| Compound | Symmetry | Method | Result |
|---|---|---|---|
| Ir8Co | I4/mmm | r2SCAN + spin-orbit coupling | orbital contribution to the Co magnetic moment with spins oriented along the c axis 0.064 μ_B; μ_orb of Co (spins ∥ a) 0.055 μ_B |
| RhCr8 | I4/mmm | r2SCAN + spin-orbit coupling | orbital contribution to the Rh magnetic moment with spins oriented along the c axis -0.011 μ_B |
| CoCr8 | I4/mmm | r2SCAN + spin-orbit coupling | orbital contribution to the Co magnetic moment with spins oriented along the c axis 0.024 μ_B; μ_orb of Co (spins ∥ a) 0.022 μ_B |
| MnTc2O8 | C2/m | r2SCAN + spin-orbit coupling | Tc orbital magnetic moment (spin quantization axis along [1 0 −0.83]) -0.002 μ_B |